At the r2SCAN+U level, the (10-13) surface of Mg2VO3 in P-3m1 (remark: may be polar) shows a surface energy of 1.60 J/m².
According to r2SCAN, the (6-2-45) surface of Pd3S8 in R-3 (remark: perhaps lowered by a distortion) has a surface energy of 0.40 J/m².
At the r2SCAN level, the (210) surface of half-Heusler BiPdPr shows a surface energy of 1.06 J/m².
At the r2SCAN level, the (113) surface of HfTa3Si2 in Fmm2 shows a surface energy of 2.62 J/m².
According to r2SCAN+rVV10, the (010) surface of Th3LaN4 in Cmmm has a surface energy of 1.33 J/m².
At the r2SCAN+rVV10 level, the (011) surface of silver selenate in Fddd shows a surface energy of 0.49 J/m².
At the r2SCAN level, the (110) surface of Co7Hf2 in Fmmm shows a surface energy of 2.43 J/m².
At the r2SCAN level, the (118) surface of Al2Au7Ag in I4/mmm shows a surface energy of 0.92 J/m².